Computed values

We ran DFT-PBEsol on ordered W0.75Mo0.25 [P2/m] and found that its density of states within about 0.4 eV of the Fermi level is 0.525 states/eV per atom.
When TaW2MoS8 [P3m1] (+3% uniaxial strain along [1-100], other dimensions held) is calculated with GFN1-xTB (tight binding) (remark: doubtful: it relaxed to a cell whose proportions differ from the given one's by over 8%), the density of states within about 0.4 eV of the Fermi level is 0.242 states/eV per atom, the energy relative to the unstrained cell is 8.011 meV/atom and the uniaxial stress, positive in tension is 4.784 GPa.
We ran DFT-PBEsol on Ta6AlSiC4 [P-6m2] and found that its density of states within about 0.4 eV of the Fermi level is 0.321 states/eV per atom.
We ran r²SCAN+rVV10 on ordered SnS0.5Se1.5 [P-6m2] (cell parameters taken from W2SSe3) and found that its density of states within about 0.4 eV of the Fermi level is 0.473 states/eV per atom.
When SnGeSi4As8 [Pm] is calculated with r²SCAN+rVV10, the density of states within about 0.4 eV of the Fermi level is 0.243 states/eV per atom.
When InB2N3 [P3m1] is calculated with rev-vdW-DF2, the density of states within about 0.4 eV of the Fermi level is 0.202 states/eV per atom.
When Li4Sr [P63/mmc] (uniaxially strained by +2.4% along [0001]) is calculated with WC, the density of states within about 0.4 eV of the Fermi level is 0.617 states/eV per atom.
We ran LAK on Au2In6Sn [P-3m1] (remark: doubtful) and found that its density of states within about 0.4 eV of the Fermi level is 0.296 states/eV per atom.
When Ti5Mo2C3N4 [Cm] (biaxially strained by -1.5% in the (001) plane) is calculated with DFT-PBEsol, the density of states within about 0.4 eV of the Fermi level is 0.394 states/eV per atom, the energy relative to the unstrained cell is 8.037 meV/atom and the mean in-plane stress, positive in tension is -9.030 GPa.
We ran DFT-PBE on BaPbZrNbO6 [F-43m] and found that its density of states within about 0.4 eV of the Fermi level is 0.283 states/eV per atom.
We ran DFT (LDA) on FeNbO4 [Cmmm] (without spin polarization) (remark: doubtful) and found that its density of states within about 0.4 eV of the Fermi level is 0.750 states/eV per atom.
We ran DFT-PBE on ordered Sn0.75Si0.25Se2 [Pmmm] and found that its density of states within about 0.4 eV of the Fermi level is 0.387 states/eV per atom.
When HfTaC2 [P2/m] (cell parameters taken from TiTaC2) is calculated with DFT (LDA), the density of states within about 0.4 eV of the Fermi level is 0.231 states/eV per atom.
When In3B5Sb8 [P3m1] is calculated with r²SCAN+rVV10, the density of states within about 0.4 eV of the Fermi level is 0.358 states/eV per atom.
When CaMg14Nb [P-6m2] is calculated with DFT-PBE, the density of states within about 0.4 eV of the Fermi level is 0.614 states/eV per atom.
When rock-salt ZnTe [Fm-3m] is calculated with DFT (r2SCAN), the density of states within about 0.4 eV of the Fermi level is 0.366 states/eV per atom and the energy relative to the wurtzite structure is 332.8 meV/atom.
When Ta3WC4 [C2/c] is calculated with DFT-PBEsol, the density of states within about 0.4 eV of the Fermi level is 0.317 states/eV per atom.
We ran WC on HfZr4Ti3Si8 [Pm] and found that its density of states within about 0.4 eV of the Fermi level is 0.363 states/eV per atom.
We ran DFT-PBEsol on CaPtGa [Pnma] (+1% uniaxial strain along [100]) and found that its density of states within about 0.4 eV of the Fermi level is 0.536 states/eV per atom, its energy relative to the unstrained cell is 0.561 meV/atom and its uniaxial stress, positive in tension is 0.775 GPa.
When CoPt3Si8 [Cmmm] (cell parameters taken from CoNi3Si8) is calculated with DFT-PBEsol, the density of states within about 0.4 eV of the Fermi level is 0.132 states/eV per atom.
When MoReS3Se [Pm] (+1% biaxial strain in the (001) plane) is calculated with PBE+D3(BJ), the density of states within about 0.4 eV of the Fermi level is 0.429 states/eV per atom, the energy relative to the unstrained cell is 1.909 meV/atom and the mean in-plane stress, positive in tension is 1.669 GPa.
We ran PBE+D3(BJ) on Ta4SnSe10 [R3m] (+2.4% (0001) biaxial strain, out-of-plane dimension fixed) (remark: doubtful) and found that its density of states within about 0.4 eV of the Fermi level is 0.628 states/eV per atom.
When Sn2Pt3Se10 [P-3m1] (cell parameters taken from Ti2Pt3Se10) is calculated with PBE+D3(BJ), the density of states within about 0.4 eV of the Fermi level is 0.203 states/eV per atom.
We ran DFT (r2SCAN) on HfVAlC [P-6m2] (P3m1 order with 0% unlike pairs) and found that its density of states within about 0.4 eV of the Fermi level is 0.467 states/eV per atom.